PBEsol+DMFT gives B20-type MnGe (-1.5% [001] uniaxial strain) a largest lasting moment of a d shell in the paramagnet of 1.207 μB, a largest instantaneous moment of a d shell of 2.257 μB and a mass enhancement of the quasiparticles of 2.629. DFT-r2SCAN gives scheelite SrWO4 (I41/a) (uniaxial strain ∥ [110]: +3%, transverse dimensions constant) a hole mass (harmonic mean over directions) of 2.547 m_e, an energy relative to the unstrained cell of 4.811 meV/atom and a uniaxial stress, positive in tension of 3.524 GPa. HSE12s gives ZrTi2MoZn2 (Cmmm) (-1.5% [001] uniaxial strain) a computed band gap of 0.0 eV. DFT-r2SCAN predicts that Sc8Ge2N2Se3S (C2/m) has a density of states within about 0.4 eV of the Fermi level of 0.316 states/eV per atom. TPSSh predicts that trirutile CuTa2O6 has a largest spin moment on one atom of 0.716 μB. In experiments on unstrained Li3N (P6/mmm), the band gap is 2.2 eV (300 K). DFT (LDA) gives Li3N (P6/mmm) (+2.4% biaxial strain in the (0001) plane) a computed band gap of 1.1 eV. SevenNet-0+D3(BJ) (machine-learned potential) predicts that Al3PAs2 (I-4m2) has an elastic constant C44 of 41.67 GPa, a Poisson's ratio (Hill average) of 0.323, a Vickers hardness (empirical estimate) of 4.981 GPa, a longitudinal speed of sound in a polycrystal of 6.176 km/s, a transverse speed of sound in a polycrystal of 3.155 km/s and an elastic Debye temperature of 376.4 K. DFT (LDA) gives Co2Ga2Se5 (P-3m1) (remark: doubtful) an elastic constant C44 of 13.69 GPa and a Poisson's ratio (Hill average) of 0.297. MACE-MPA-0 (machine-learned potential) predicts that Na2AlVO4 (P2/m) (remark: not the ground state) has a shear modulus (Hill average) of 72.85 GPa, a Young's modulus (Hill average) of 182.0 GPa, a highest zone-centre vibration of the computed cell of 644.9 cm⁻¹, a Poisson's ratio (Hill average) of 0.249, a longitudinal speed of sound in a polycrystal of 7.681 km/s and a transverse speed of sound in a polycrystal of 4.440 km/s. DFT-PBEsol predicts that Hf11Ru (Immm) has a density of states within about 0.4 eV of the Fermi level of 1.047 states/eV per atom. optB86b-vdW predicts that Cu2SiSe3 (Cm) has a reflectance at 589 nm of 32.20 %, a refractive index at 589 nm of 3.329, an extinction coefficient at 589 nm of 0.950, a refractive index at 193 nm of 2.300 and an extinction coefficient at 193 nm of 2.059. vdW-DF-cx gives alpha-oxygen (O) (at 1.5 gigapascals) a largest spin moment on one atom of 0.809 μB.